First-principles data

Q: What does r2SCAN+rVV10, with independent particles give for BrLa$_5$Te$_4$ in R-3m?
A: The 365 nm k value of the film is 0.45 and the n$_{film}$(365 nm) is 2.27.

Task: estimate the r²SCAN result for BCSc in Cmcm.
Answer: ΔE$_f$ -0.62 eV per atom

Task: estimate the r2SCANh result for Ba2Cu2O3 in C2/m (remark: without LO-TO splitting).
Answer: highest optical phonon frequency at Γ 771 1/cm

Q: What does rev-vdW-DF2 give for MgAl2SiN4 in Pmn21?
A: The magnetic moment is 0.00 μ_B/atom.